Simulation summary

We ran PBEsol on trigonal C1 O8 Si1 Sn2 [P3m1] and found that its conduction-band effective mass is 0.43 mₑ. When NaAuC2N2 [R-3] (+1% biaxial strain in the (0001) plane, other dimensions held) is calculated with PBEsol, the conduction-band effective mass is 0.22 mₑ.